Simulation summary

## reduced-density amorphous InGaZnO$_4$ (ρ = 5.24 g cm⁻³), In atom (bonded to 5 O; 3.99 Å from the defect) at an O vacancy (charge +2; the missing O was bonded to 2 In and 2 Zn; nearest metals Zn at 2.3 Å, In at 2.5 Å, Zn at 3.1 Å, Ga at 3.3 Å and In at 3.3 Å)
r2SCAN meta-GGA results
remark: such values missed their lab check, which had only other elements; a learned potential made the glass
¹¹⁵In nuclear quadrupole coupling constant (C_Q): 199 MHz
asymmetry η$_Q$ of the quadrupole coupling tensor: 0.49